With r2SCAN, we obtain for interfacial Pt in the Mo(110)/SiO2(0001) coincidence interface (crystalline SiO2, α-quartz structure, O-terminated) (most stable solute position, Γ = 1/1.19 atoms/nm², 17:6 interface supercell, twisted by 4.7°, SiO2 lattice strained -0.9% and -4.3%) (remark: an idealized interface, with no sites tried inside the SiO2; the partner has distorted) a distance from the Pt solute to the nearest Mo atom of 2.59 angstrom, a distance from the Pt solute to the nearest O atom of 3.21 angstrom, a distance from the Pt solute to the nearest Si atom of 3.56 angstrom, a Bader charge of the Pt solute of -1.00 e and an atomic volume of the Pt solute (Voronoi) of 17.1 Å³.